Calculated properties

In32PbS31Sn8 [R3] was studied in DFT-r2SCAN, where its formation enthalpy equals -0.62 eV atom⁻¹.
A (0001)-oriented surface of CsF5Si [R3m] was studied in r2SCAN+rVV10, where its specific surface energy equals 0.06 J/m^2.
Within DFT-r2SCAN, Al3CrFeMnSi3 [C2/m] is found to have an incompressibility of 181 GPa.
Within DFT-r2SCAN, Ba4CsNb13O22 [I4mm] is found to have a formation enthalpy of -2.69 eV atom⁻¹.